Crystal	Symmetry	System	Theory	Calculated minimum direct energy gap [eV]	experiment
orthorhombic TiBaO<sub>3</sub>	-	+2.4% biaxial strain in the (100) plane, other dimensions held	GW (G₀W₀@PBEsol)	4.987	unstrained TiBaO3 (P4mm): smallest direct gap 3.05 eV (298 K, optical absorption)
BiAlO3	R3m	-	LDA	2.468	-